Computed values

optB86b-vdW gives a neutral Ta vacancy in TaMoS4 (space group P-6m2) (24-atom cell, from the pure elements) (remark: doubtful: it includes the strain energy of another functional's geometry) a formation enthalpy of 5.31 eV.